First-principles data

r2SCAN-D4//ωB97X-D3(BJ) gives the gas-phase protolysis Pt(CH3)(cod)F + HF → Pt(cod)F2 + CH4 (cod: 1,5-cyclooctadiene) (remark: the same calculation in ωB97M-V missed its lab check on transition metals' reaction enthalpies) a H(products) − H(reactants) at 298 K of -38.7 kJ/mol.
PW6B95-D3(BJ)//ωB97X-D3(BJ) gives the gas-phase abstraction W((CH3)3CN)2(N(CH3)2)2 + CH3 → W(CH3C(CH2)(CH3)N)((CH3)3CN)(N(CH3)2)2 + CH4 (remark: the same calculation in ωB97M-V missed its lab check on transition metals' reaction enthalpies) a H(products) − H(reactants) at 298 K of -13.2 kJ/mol.
ωB97M-V//ωB97X-D3(BJ) predicts that the gas-phase abstraction Cu(P(CH3)3)(acac) + NH2 → Cu(P(CH2)(CH3)2)(acac) + NH3 (acac: acetylacetonate) (remark: this method missed its lab check on transition metals' reaction enthalpies) has a H(products) − H(reactants) at 298 K of -29.4 kJ/mol, a reaction Gibbs energy ΔrG at 100 °C and 1 bar of -27.3 kJ/mol, a reaction Gibbs energy ΔrG at 200 °C and 1 bar of -26.6 kJ/mol, a reaction Gibbs energy ΔrG at 300 °C and 1 bar of -25.8 kJ/mol and a reaction Gibbs energy ΔrG at 400 °C and 1 bar of -25.1 kJ/mol.
ωB97M-V//ωB97X-D3(BJ) predicts that the gas-phase oxidative addition of HBr to RhCl(CO) to form RhHBrCl(CO) (remark: this method missed its lab check on transition metals' reaction enthalpies) has a H(products) − H(reactants) at 298 K of -98.0 kJ/mol, a reaction Gibbs energy ΔrG at 100 °C and 1 bar of -48.9 kJ/mol, a reaction Gibbs energy ΔrG at 200 °C and 1 bar of -35.7 kJ/mol, a reaction Gibbs energy ΔrG at 300 °C and 1 bar of -22.5 kJ/mol and a reaction Gibbs energy ΔrG at 400 °C and 1 bar of -9.4 kJ/mol.
PW6B95-D3(BJ)//ωB97X-D3(BJ) predicts that the gas-phase reaction GaF₃ + CH₃SH → Ga(CH₃S)F₂ + HF has a H(products) − H(reactants) at 298 K of -19.2 kJ/mol.
CCSD(T)//ωB97X-D3(BJ) gives the gas-phase reaction MoO(NH₂)₂Cl₂ + NH₃ → MoO(NH₂)₃Cl + HCl (remark: the same calculation in ωB97M-V missed its lab check on transition metals' reaction enthalpies) a H(products) − H(reactants) at 298 K of 35.7 kJ/mol.
ωB97M-V//ωB97X-D3(BJ) gives the gas-phase abstraction Ru(C2H5)Cp(CO)2 + Cl → Ru(CH3CH)Cp(CO)2 + HCl (remark: this method missed its lab check on transition metals' reaction enthalpies) a H(products) − H(reactants) at 298 K of -27.2 kJ/mol, a reaction Gibbs energy ΔrG at 100 °C and 1 bar of -40.4 kJ/mol, a reaction Gibbs energy ΔrG at 200 °C and 1 bar of -43.9 kJ/mol, a reaction Gibbs energy ΔrG at 300 °C and 1 bar of -47.4 kJ/mol and a reaction Gibbs energy ΔrG at 400 °C and 1 bar of -50.9 kJ/mol.
PBE0-D3(BJ)//ωB97X-D3(BJ) predicts that the isolated-molecule (gas-phase) reaction Sb(N(CH₃)₂)3 + HCOOH → Sb(N(CH₃)₂)2(HCOO) + HN(CH₃)₂ has a H(products) − H(reactants) at 298 K of -47.3 kJ/mol.
PW6B95-D3(BJ)//ωB97X-D3(BJ) predicts that gas-phase silyl group transfer between AlF₃ and Si₂Cl₆ producing Al(SiCl₃)F₂ and SiCl₃F (remark: not checked against measurements) has a H(products) − H(reactants) at 298 K of 27.3 kJ/mol.
PBE0-D3(BJ)//ωB97X-D3(BJ) gives the gas-phase abstraction Mo((CH3)3CN)2Cl2 + OH → Mo(CH3C(CH2)(CH3)N)((CH3)3CN)Cl2 + H2O (remark: the same calculation in ωB97M-V missed its lab check on transition metals' reaction enthalpies; a species has a lower, rearranged form) a H(products) − H(reactants) at 298 K of -64.0 kJ/mol.
ωB97M-V//ωB97X-D3(BJ) gives the gas-phase ligand-exchange reaction WO₂(CH₃)Cl + Al(CH₃)₃ → WO₂(CH₃)₂ + Al(CH₃)₂Cl (remark: not checked against measurements) a H(products) − H(reactants) at 298 K of -36.2 kJ/mol, a reaction Gibbs energy ΔrG at 100 °C and 1 bar of -37.4 kJ/mol, a reaction Gibbs energy ΔrG at 200 °C and 1 bar of -37.8 kJ/mol, a reaction Gibbs energy ΔrG at 300 °C and 1 bar of -38.3 kJ/mol and a reaction Gibbs energy ΔrG at 400 °C and 1 bar of -38.7 kJ/mol.
PBE0-D3(BJ)//ωB97X-D3(BJ) gives the vapor-phase protonolysis (η⁵-C5H5)Ta(CO)4 + CH₃OH → Ta(CH₃O)(CO)₄ + CpH (remark: the same calculation in ωB97M-V missed its lab check on transition metals' reaction enthalpies) a H(products) − H(reactants) at 298 K of 111.7 kJ/mol.